pristine Rh(111), surface Rh atom (bonded to 9 Rh, and to Si of the adsorbate; 0.1 Å above the adsorbate-free surface's top heavy atom; one of 3 alike) beside the adsorbed product of the step SiMe3* → SiMe2* + Me* (earlier: SiMe3(NMe2) dissociates at its bond to NMe2), θ = 1.01 nm⁻² | RPBE ΔSCF on r2SCAN+rVV10 geometries (remark: its lab check passed, but had no case like this; the product may have lower forms) | Rh 3d5/2 binding energy (referenced to the Fermi level, calibrated to one measured line) 306.94 eV | ΔE_B(Rh 3d5/2) relative to the substrate line -0.28 eV